fluorite F2Sr (Fm-3m, No. 225)
functional: LDA
ΔEf: -4.18 eV per atom
measured: formation enthalpy -1216.3 kJ/mol (298 K)

BiCuOTe (P4/nmm, No. 129)
functional: PBE
remark: doubtful: it includes the strain energy of another functional's geometry
ΔEf: -0.51 eV per atom

ordered KTa0.75Nb0.25S3 (R3m, No. 160)
functional: MS2
ΔEf: -1.02 eV per atom

Br3Cl3KRbSe (R3m, No. 160)
functional: r²SCAN+D3(BJ)
ΔEf: -1.29 eV per atom

rhombohedral AlLaO3 (R-3c, No. 167)
functional: WC
remark: doubtful: it includes the strain energy of another functional's geometry
ΔEf: -3.40 eV per atom
measured: formation enthalpy -3588 kJ/mol for La2Al2O6 (298 K)

FeBi2Se4 (R-3m)
functional: MACE-MPA-0 (machine-learned potential)
remark: doubtful: it includes the strain energy of another functional's geometry
ΔEf: -0.22 eV per atom

ordered In0.75Al0.25P (Pmm2, No. 25)
functional: PBE
ΔEf: -0.32 eV per atom

Sc3Ta3AlGaN2 (Amm2)
functional: LDA
remark: doubtful: it includes the strain energy of another functional's geometry
ΔEf: -0.99 eV per atom